First-principles data

Crystal	System	Theory	Kinetic energy of the O along the normal (at 6.59 fs) [eV]	Kinetic energy of the O along the normal (at 14.89 fs) [eV]	Kinetic energy of the O along the normal (at 25.74 fs) [eV]	Kinetic energy of the O along the normal (at 39.44 fs) [eV]	Kinetic energy of the O along the normal (at 61.82 fs) [eV]
O-modified Ru(10-10) (8.7 O nm⁻² added to the bare surface)	recoil ejection of O from the surface, 6.022 eV primary knock-on atom O in the topmost position, 3 O–Ru bonds to the slab, directed along the normal toward vacuum, 0.92 nm² cell, 0 K, one simulation	r2SCAN molecular dynamics	4.50	2.44	1.31	0.68	0.35